When rhombohedral CdBaS$_{2}$O$_{8}$ (#148) (using the BaMgS$_{2}$O$_{8}$ cell parameters) is calculated with DFT (PBEsol), the lowest Γ-point phonon frequency excluding acoustic modes (imaginary reported as negative) is 94.11 1/cm, the ⟨ε$_{∞}$⟩ is 3.105, the long-wavelength refractive index n$_{∞}$ averaged over polarisation directions is 1.762 and the signed birefringence (n$_{ε}$ − n$_{ω}$) is -0.021. We ran DFT (PBEsol) on cubic intermetallic AgZrRuRh (#216) and found that its lowest Γ-point phonon frequency excluding acoustic modes (imaginary reported as negative) is 132.0 1/cm. When tetragonal sodium terbium oxide (NaTbO$_{2}$) (#141) ((001) biaxial strain, ε = -0.5%) is calculated with PET-OMat-S (machine-learned potential), the lowest Γ-point phonon frequency excluding acoustic modes (imaginary reported as negative) is 71.26 1/cm. We ran PET-MAD-S 1.6 (machine-learned potential) on rhombohedral Ga$_{2}$B$_{2}$P$_{3}$Sb (#160) and found that its lowest Γ-point phonon frequency excluding acoustic modes (imaginary reported as negative) is 69.37 1/cm, its average lattice thermal conductivity at 300 K is 34.04 W m-1 K-1, its in-plane (⊥ c) lattice thermal conductivity at 300 K is 40.60 W m-1 K-1, its κ$_{ph}$ ∥ c at 300 K is 20.93 W m-1 K-1 and its average lattice thermal conductivity of the isotopically pure crystal at 300 K is 35.73 W m-1 K-1. We ran DFT-LDA on cubic cesium sodium gallium hydride (Cs$_{2}$NaGaH$_{6}$) (#225) (using the Cs$_{2}$NaInH$_{6}$ cell parameters) and found that its lowest Γ-point phonon frequency excluding acoustic modes (imaginary reported as negative) is 73.36 1/cm and its signed birefringence (n$_{ε}$ − n$_{ω}$) is 0.000. When tetragonal intermetallic Ag$_{2}$Zn (#139) is calculated with r2SCAN meta-GGA, the lowest Γ-point phonon frequency excluding acoustic modes (imaginary reported as negative) is 90.80 1/cm. We ran HSE06+D3 on orthorhombic sulfuryl dichloride (SO$_{2}$Cl$_{2}$) (#43) (remark: doubtful: it relaxed to a cell whose proportions differ from the given one's by over 8%) and found that its lowest Γ-point phonon frequency excluding acoustic modes (imaginary reported as negative) is 13.42 1/cm. We ran r2SCAN meta-GGA on monoclinic cadmium mercury zinc selenide (CdHgZn$_{2}$Se$_{4}$) (#8) (-1% strain applied along the [100] axis) and found that its lowest Γ-point phonon frequency excluding acoustic modes (imaginary reported as negative) is 23.35 1/cm.